Computed values

crystal  system  functional  remark  result
amorphous ternary oxide containing indium and gallium in a mole ratio of 3 to 1  O atom (of a hydroxyl; neighbours In at 2.23 Å (which has 6 O), In at 2.25 Å (6 O), In at 2.36 Å (6 O); H at 0.989 Å; 0.99 Å from the defect) at interstitial H (charge +1; as a hydroxyl; nearest metals In at 2.6 Å, In at 2.7 Å, In at 2.8 Å, In at 2.9 Å and In at 3.0 Å), broadening width 1 eV, energies corrected to reproduce the experimental peak in ZnO  r2SCAN with a full core hole  not checked against measurements; a learned potential made the glass; includes a lasting rearrangement of the glass  peak cross-section of the O K-edge absorption (1st of 2 peaks) 0.69 Mb; peak cross-section of the O K-edge absorption (2nd of 2 peaks) 1.33 Mb
oxygen vacancy near the a-HfO2/a-InGaZnO4 interface  d = 4.1 Å from interface 2 into a-InGaZnO4, first shell 1 Ga / 3 In  HSE06  one site in one model  net spin moment (charge state 0) 0.00 μB; shortest distance across the vacancy, In-In (charge state 0) 2.93 Å
SiH4 on a distorted clean cubic TaN(100) surface  molecular adsorption, coverage 0.65 nm⁻²  r2SCAN+rVV10  distant slab atoms move, so it may depend on the cell's size; the thin slab distorts; the surface is metastable, as it has a lower form; at best metastable, as a reacted form is lower in r2SCAN+rVV10  net Bader charge on the adsorbate 0.15 e; work function change on adsorption 0.05 eV
cubic diamond (carbon)  As_{C}, charge 0, spin 1/2, about C3v symmetry, nucleus: C with 4 C at 1.54 to 1.56 Å, 2.96 Å from the atom with the most spin, mean of 3 alike  PBEsol on HSE06 geometries  the cell is far too small for this state  isotropic ¹³C hyperfine coupling a 39.6 MHz; axial ¹³C hyperfine coupling b (A∥ = a + 2b) 0.72 MHz; net spin on the atom (in its Voronoi cell) 0.012 electrons
V_O–N complex near the a-Al2O3/a-InGa3Zn2O8 interface  1.1 Å from interface 1 on the amorphous InGa3Zn2O8 side  r2SCAN  one site in one model; not checked against measurements  binding energy (positive if bound) relative to a free N atom (charge 0 before and after) 4.59 eV
the gas-phase reaction ZnMe(NHEt) → ZnMe(NH2) + C2H4  -  CCSD(T)//PBE0-D3(BJ)  not checked against measurements  reaction enthalpy at 298 K 59.2 kJ/mol
gaseous HOCO  name: hydroxyformyl radical  ωB97M-V without VV10//ωB97X-D3(BJ)  -  dipole moment 1.96 D
SiO2 on Si0.75Ge0.25(110) strained to Si  O atom (bonded to 1 H at 0.96 Å and 1 Si at 1.61 Å with an angle of 123°; 5.7 Å into the amorphous SiO2 from the interface) in a stack  HSE06  one small model of the interface  intrinsic-atomic-orbital (IAO) charge of O (ground state) -0.85 e